With r²SCAN+rVV10, we obtain for the etch step (*Ge)SiH2(OH) → *GeH + SiH(OH)(g) (SiH(OH) leaving) on Ge(111) with a monolayer of H (one on each outermost Ge atom) (computational cell spanning 1.25 nm² in the surface plane) a ZPE correction to the reaction energy, separated products of -0.10 eV.

With r²SCAN+rVV10, we obtain for the reaction B2H6(g) → BH3* + BH3(g) (dissociative adsorption) at two neighbouring rebonded atoms at a step's foot (bare Si and bare Si) on otherwise H-saturated Si(001)(2×1) containing rebonded SB steps (cell cross-section 4.73 nm² parallel to the surface) (remark: other bonds change too) a change in zero-point energy from the separated reactants to the separated products of -0.21 eV.

Calculations on the reaction NH2* + H2O2 → OOH* + NH3 (surface group's replacement) on amorphous Si3N4 with 4.3 NH2 and 4.3 NH per nm² (calculated in a cell of 1.16 square nanometers) with r²SCAN+rVV10 (remark: its edge-sharing tetrahedra may be unusually reactive; one patch of a glass that a learned potential made) yield a ZPE(separated products) − ZPE(separated reactants) of -0.01 eV.